compound & space group & theory & electron effective mass [m0] \\
\hline
PbLa2Br2 & R-3m & r2SCAN+rVV10 & 0.44 \\